Within PBEsol, TaRuAgAl (F4̄3m, cubic) (remark: doubtful: it includes the strain energy of another functional's geometry) is found to have a heat of formation of -0.08 eV per atom. Within PBEsol, CdSiO3 (Imm2) (on the lattice of ZnSiO3) is found to have a reciprocal of the direction-averaged inverse hole effective mass of 0.890 mₑ. Within revTPSS, PtGeSTe (R3m, rhombohedral) is found to have a computed E_gap of 0.00 eV. Within SevenNet-l3i5 (machine-learned potential), ScGaAlN₃ (Cmmm, orthorhombic) is found to have a heat of formation of -0.99 eV per atom.